Simulation summary

Formula & Space group & Method & Result \\
\hline
NaAc$_4$AuO$_8$ & Cmmm & r2SCAN & electrons per atom (filled shells, Au 5d) 8.7; band centre from the valence band top (filled shells, Au 5d) -4.14 eV; electrons per atom (filled shells, Ac 6d) 1.1; band centre from the valence band top (filled shells, Ac 6d) -1.82 eV; electrons per atom (filled shells, Ac 5f) 0.4; band centre from the valence band top (filled shells, Ac 5f) -1.27 eV \\
Ca4Ga3Ge & Pmm2 & r2SCAN & absorption of a small sphere in water (400 to 700 nm) 19 μm²/μm³; absorption of a small sphere in water (700 to 1350 nm) 8.1 μm²/μm³ \\
cubic BaZrO$_3$ & Pm-3m & r2SCAN & distance to the next valence band 0.00 eV \\
La$_2$Pd$_4$SbP$_3$ & P-4m2 & r2SCAN & nearest neighbours (Pd–P) 2.38 Å; nearest neighbours (Pd–Sb) 2.61 Å; nearest neighbours (La–Pd) 3.23 Å \\
Sc$_3$NiPd$_2$Ga$_3$ & P-62m & r2SCAN & permittivity at 633 nm (ε1) 0.45; permittivity at 633 nm (ε2) 24 \\
La$_5$Zn$_2$N$_2$ & Ima2 & r2SCAN+rVV10 & electrons per atom (filled shells, N 2p) 3.9; band centre from the Fermi level (filled shells, N 2p) -2.83 eV \\
SrLa$_3$ & P4/mmm & r2SCAN & volume 41.1 Å³ per atom \\
Ba$_2$Ir$_2$Si$_2$B & C2/m & r2SCAN & interband ε2 (0.5 eV) 11; interband ε2 (0.75 eV) 16; interband ε2 (1 eV) 15; interband ε2 (1.25 eV) 13; interband ε2 (1.5 eV) 11; interband ε2 (2 eV) 11 \\